Calculated properties

At the r2SCAN+DMFT at 600 K with a fixed double counting, paramagnetic, with an assumed rate for phonons level, ZnCo (space group P4/mmm) (double counting: fixed, bands: r2scan, kelvin: 600) shows a ρ(T = 600 K) calculated within DMFT of 45 μΩ·cm.

According to r2SCAN+DMFT at 600 K with a fixed double counting, paramagnetic, with an assumed rate for phonons, Sn₂Co₃Nb₂ (space group R3m) (double counting: fixed, bands: r2scan, kelvin: 600) has a ρ(T = 600 K) calculated within DMFT of 297 μΩ·cm.